First-principles data

Formula & Space group & Case & Functional & Energy relative to the unstrained cell [meV/atom] & Uniaxial stress, positive in tension [GPa] \\
\hline
Sb4Se3 & R-3m & -2% uniaxial strain along [1-100] & optPBE-vdW & 2.040 & -1.064 \\